First-principles data

β-Si3N4(0001) with 6.0 Si-H and 6.0 NH per nm², band of the bend of SiH bonded to three N (the lower in wavenumber of 2 such; 15 modes per cell), simulation cell of 1.5 nm²; rev-vdW-DF2 (remark: such values missed their lab check in r2SCAN+rVV10); intensity-weighted centroid of the harmonic frequencies 824 cm^-1
Si-I, (Oᵢ + Fᵢ) complex, charge +1, C1 but nearly Cs symmetry, local vibrational mode: the 2nd highest of 3; PBEsol at r2SCAN's lattice; ω_harm (64-site cell, 1 k-point) 701 cm^-1
alpha-quartz SiO2 (P3221), As on Si's site next to interstitial H, charge 0, C1 symmetry, local vibrational mode: the highest of 4, mainly a stretch of O-H; r2SCAN; mode frequency (harmonic) 3581 cm^-1; ω_harm (defect H → D) 2610 cm^-1; harmonic wavenumber after ¹⁶O → ¹⁸O isotopic substitution of one oxygen atom 0.97 Å from the defect's hydrogen 3569 cm^-1
alpha-Al₂O₃, (C_Al + C_Al) complex, charge -4, C1 symmetry, local vibrational mode: the 3rd highest of 5, mainly a stretch of O-C; PBEsol at r2SCAN's lattice (remark: its lab check passed, but had no case like this); mode frequency (harmonic) 1143 cm^-1
hydroxylated m-HfO₂(1̄11) with 2.3 terminal and 2.3 bridging OH groups per nm², band of the Hf-Cl stretch of Cl bonded to two Hf (one mode per cell) at the reacting site after the step O-H* + O-HfCl3* → (O)2HfCl2* + HCl (earlier: HfCl4 binds at O-H and loses Cl as HCl), simulation cell of 1.3 nm²; rev-vdW-DF2 (remark: such values missed their lab check in r2SCAN+rVV10; the product may have lower forms); harmonic normal-mode frequency 343 cm^-1
MgO (Fm-3m), N on O's site next to interstitial H, charge 0, C3v symmetry, local vibrational mode: the 2nd highest of 2, a bend or wag of H across its bond to N, 2-fold degenerate; PBEsol at r2SCAN's lattice; mode frequency (harmonic) 1210 cm^-1
4H-SiC, (Cᵢ + Cᵢ) complex, 4H polytype, charge 0, Cs symmetry, local vibrational mode: the 3rd highest of 7, mainly a stretch of C-C; HSE06 at r2SCAN's lattice; mode frequency (harmonic) 1349 cm^-1